DFT-LDA predicts that monoclinic HfS4V (C2/m, no. 12) has a magnetic moment of 0.16 μ_B/atom.
r²SCAN predicts that orthorhombic Co3Ni2Ti (Amm2, no. 38) (remark: doubtful) has a magnetic moment of 0.83 μ_B/atom.
r²SCAN predicts that TiMnO4 (P21/c) (-1% biaxial strain in the (001) plane) has a magnetic moment of 0.00 μ_B/atom.
r²SCAN gives trigonal Hf2S10SnV2 (P-3m1, no. 164) a magnetic moment of 0.14 μ_B/atom.
GGA-PBEsol predicts that orthorhombic Cl3CoLi (Cmc21, no. 36) has a magnetic moment of 0.60 μ_B/atom.
GGA-PBEsol predicts that L12 Ni3Pt (Pm-3m, no. 221) (spins alternating (111) planes) has a magnetic moment of 0.00 μ_B/atom. As measured, Ni3Pt (Cu3Au type, Pm-3m) has a saturation moment per atom of 0.415 μB (0 K, ordered state).
r²SCAN gives hexagonal Ni5Pu (P6/mmm, no. 191) (remark: doubtful: the run may have ended in a false, metastable or unconverged electronic or spin state) a magnetic moment of 1.06 μ_B/atom.
PBE+U gives Ba2LaCo3O7 (P1) a magnetic moment of 0.61 μ_B/atom.